Calculated properties

- 12R-Cs₂NaAlF₆, T/K = 300: r2SCAN meta-GGA upper cut-off frequency enclosing 50% of the integrated spectral thermal conductivity κ(ω) for 100 nm grains 38 cm^-1, upper cut-off frequency enclosing 90% of the integrated spectral thermal conductivity κ(ω) for 100 nm grains 118 cm^-1
- Cu₄HfTe₄ (I4̄2m): HSE06 + SOC 900 K intrinsic carrier concentration 1.6e+15 cm^-3